First-principles data

Task: estimate the DFT (r2SCAN) result for the C_N-C_Si associate in β-Si3N4 (most stable configuration of each charge state) (remark: the supercell may bias an open shell's anisotropy; not checked against measurements).
Answer: biaxial strain coefficient of the formation energy, (001) plane, tensile strain positive, charge state q = 0 107 meV/%, strain sensitivity of the defect formation energy under [100] uniaxial tensile stress, signed minimum over orientations (q = 0) 10 meV/% and rate of change of the formation energy with uniaxial-stress tensile strain along [100], q = 0, highest value over orientations 50 meV/%

Task: estimate the DD-r2SCAN result for Ba on Hf's site next to a vacancy of O in monoclinic HfO2 in P21/c (in its lowest form at each charge) (remark: the supercell may bias an open shell's anisotropy; not checked against measurements).
Answer: dΔE_f/dε for (001) in-plane biaxial strain (positive in tension), q = -1, εF = 0 at the VBM -275 meV/% and formation energy strain slope, uniaxial tension ∥ [100], q = -1, EF − E_VBM = 0 -79 meV/%

Task: estimate the DD-r2SCAN result for the Ca_Y-N_O associate in cubic Y2O3 (most stable configuration of each charge state) (remark: the supercell may bias an open shell's anisotropy; not checked against measurements).
Answer: minimum dE_f/dε over defect orientations for biaxial tensile strain in the (001) plane, q = +2, EF at the VBM -123 meV/%, upper bound over defect orientations of the formation energy change per unit tensile biaxial strain in the (001) plane, charge +2, Fermi level at VBM -9 meV/%, dE_f/dε for uniaxial stress ∥ [110] (ε > 0 in tension, q = +2, EF = E_VBM, min. over orientations) -50 meV/% and max ∂E_form/∂ε for [110] uniaxial stress, tension positive, maximum taken over orientations, charge state q = +2, εF = VBM 34 meV/%

Task: estimate the DFT (r2SCAN) result for the Sn_Si-H_i associate in alpha-quartz SiO2 in P3221, #154 (most stable configuration of each charge state) (remark: the supercell may bias an open shell's anisotropy; not checked against measurements).
Answer: biaxial strain coefficient of the formation energy, (001) plane, tensile strain positive, charge state q = 0 -137 meV/%, strain sensitivity of the defect formation energy under [100] uniaxial tensile stress, signed minimum over orientations (q = 0) -74 meV/% and rate of change of the formation energy with uniaxial-stress tensile strain along [100], q = 0, highest value over orientations -24 meV/%

Q: What does hybrid DFT (HSE06) give for La on Al's site next to a vacancy of O in alpha-Al2O3 in R-3c (in its lowest form at each charge) (remark: the supercell may bias an open shell's anisotropy; not checked against measurements)?
A: The dΔE_f/dε for (001) in-plane biaxial strain (positive in tension), q = +1, εF = 0 at the VBM is -366 meV/%, the dE_f/dε for uniaxial stress ∥ [100] (ε > 0 in tension, q = +1, EF = E_VBM, min. over orientations) is -155 meV/% and the max ∂E_form/∂ε for [100] uniaxial stress, tension positive, maximum taken over orientations, charge state q = +1, εF = VBM is -91 meV/%.

Q: What does hybrid DFT (HSE06) give for the Ca_Zr-Nb_Zr associate in monoclinic ZrO2 (most stable configuration of each charge state) (remark: the pair may not be bound; the supercell may bias an open shell's anisotropy; not checked against measurements)?
A: The dΔE_f/dε for (001) in-plane biaxial strain (positive in tension), q = -3, εF = 0 at the VBM is -285 meV/% and the formation energy strain slope, uniaxial tension ∥ [100], q = -3, EF − E_VBM = 0 is -159 meV/%.

Task: estimate the hybrid DFT (HSE06) result for the Fe_Ga-Li_i associate in beta-Ga2O3 (most stable configuration of each charge state) (remark: the pair may not be bound; the supercell may bias an open shell's anisotropy; not checked against measurements).
Answer: dΔE_f/dε for (001) in-plane biaxial strain (positive in tension), q = +2, εF = 0 at the VBM -126 meV/% and formation energy strain slope, uniaxial tension ∥ [100], q = +2, EF − E_VBM = 0 -61 meV/%

Task: estimate the DD-r2SCAN result for the N_O-N_O associate in MgO (most stable configuration of each charge state) (remark: the supercell may bias an open shell's anisotropy; not checked against measurements).
Answer: minimum dE_f/dε over defect orientations for biaxial tensile strain in the (001) plane, q = +2, EF at the VBM -271 meV/%, upper bound over defect orientations of the formation energy change per unit tensile biaxial strain in the (001) plane, charge +2, Fermi level at VBM -197 meV/%, dE_f/dε for uniaxial stress ∥ [110] (ε > 0 in tension, q = +2, EF = E_VBM, min. over orientations) -241 meV/% and max ∂E_form/∂ε for [110] uniaxial stress, tension positive, maximum taken over orientations, charge state q = +2, εF = VBM -13 meV/%

Q: What does hybrid DFT (HSE06) give for Ga on Hf's site next to Ti on Hf's site in HfZrO4 in Pc (an ordered alloy, in its lowest form at each charge) (remark: the pair may not be bound; the supercell may bias an open shell's anisotropy; not checked against measurements)?
A: The dΔE_f/dε for (001) in-plane biaxial strain (positive in tension), q = -3, εF = 0 at the VBM is -74 meV/% and the formation energy strain slope, uniaxial tension ∥ [100], q = -3, EF − E_VBM = 0 is 18 meV/%.